Q: What does r²SCAN give for Ru2Nb3O10 [P4_2/mnm, #136]?
A: The formation energy is -2.32 eV per atom.